First-principles data

At the vdW-DF-cx level, Al2InSc2N5 in R3m (R3m atomic arrangement with 12% mixed pairs) (remark: doubtful: it includes the strain energy of another functional's geometry) shows a total energy with respect to the R-3m configuration with 0% unlike-atom pairs of -9.207 meV per atom.